First-principles data

NiSnC in F-43m by DFT (PBEsol) -> electronic density of states near the Fermi level (within about 0.2 eV) 0.420 states/eV per atom, Fermi velocity averaged over the Fermi surface 5.170 10⁵ m/s
GdCuSb2 in P4/nmm by DFT (PBE) -> electronic density of states near the Fermi level (within about 0.2 eV) 0.371 states/eV per atom, DOS spin polarization near E_F -15.00 %, largest atomic spin magnetic moment 6.743 μ_B
ZnGeAs2 in R3m, No. 160 by DFT (PBE) -> electronic density of states near the Fermi level (within about 0.2 eV) 0.158 states/eV per atom, Fermi velocity averaged over the Fermi surface 4.669 10⁵ m/s
Ba2AsTaO6 in P4/mmm, on the lattice of Ba2SbTaO6 by r2SCAN meta-GGA -> electronic density of states near the Fermi level (within about 0.2 eV) 0.046 states/eV per atom
intermetallic MnNi3 in P-6m2, No. 187 by DFT (PBEsol) -> electronic density of states near the Fermi level (within about 0.2 eV) 1.615 states/eV per atom, Fermi velocity averaged over the Fermi surface 2.210 10⁵ m/s, DOS spin polarization near E_F -23.44 %, largest atomic spin magnetic moment 0.497 μ_B; vs experiment: MnNi3 (Pm-3m): ordered moment 3.2 μB (for Mn, ordered alloy)
barium palladium phosphide BaPd2P2 in P4/mmm, No. 123 by DFT (PBEsol) -> electronic density of states near the Fermi level (within about 0.2 eV) 0.320 states/eV per atom
SnAl7 in P4/mmm by optB86b-vdW (remark: doubtful) -> electronic density of states near the Fermi level (within about 0.2 eV) 0.393 states/eV per atom
Sn4C3Ge in P3m1, No. 156, uniaxial [1-100] strain of +2% by rev-vdW-DF2 -> electronic density of states near the Fermi level (within about 0.2 eV) 0.214 states/eV per atom, elastic strain energy 1.626 meV atom⁻¹, uniaxial stress σ (positive in tension) 1.780 GPa
titanium niobium nitride Ti2NbN3 in P-3m1, No. 164, (0001) in-plane biaxial strain of +1.2% by DFT (PBE) -> electronic density of states near the Fermi level (within about 0.2 eV) 0.485 states/eV per atom, half-trace of the in-plane stress tensor (compression negative) 4.977 GPa
ordered HgS0.5Te0.5 in R3m, No. 160 by DFT (PBE) -> electronic density of states near the Fermi level (within about 0.2 eV) 0.067 states/eV per atom
calcium silver germanide CaAgGe in P-62m, No. 189, (0001) in-plane biaxial strain of +0.5% by DFT (PBEsol) -> electronic density of states near the Fermi level (within about 0.2 eV) 0.518 states/eV per atom, elastic strain energy 0.313 meV atom⁻¹, half-trace of the in-plane stress tensor (compression negative) 0.536 GPa
rutile-type RuO2, uniaxial [001] strain of -1% by DFT (PBE) -> electronic density of states near the Fermi level (within about 0.2 eV) 0.567 states/eV per atom
Ni4SiGe3 in Pm, -2% biaxial strain in the (001) plane by DFT (PBEsol) -> electronic density of states near the Fermi level (within about 0.2 eV) 0.319 states/eV per atom, elastic strain energy 8.550 meV atom⁻¹, half-trace of the in-plane stress tensor (compression negative) -5.364 GPa
SrSbBr in Fmmm, on the lattice of BaSbBr by revPBE+D3(BJ) -> electronic density of states near the Fermi level (within about 0.2 eV) 0.665 states/eV per atom
CSi5 in P3m1, No. 156 by r2SCAN meta-GGA -> electronic density of states near the Fermi level (within about 0.2 eV) 0.061 states/eV per atom
intermetallic CoNiAl2 in P2_1, No. 4, under 6 GPa by r2SCAN+rVV10 -> electronic density of states near the Fermi level (within about 0.2 eV) 0.714 states/eV per atom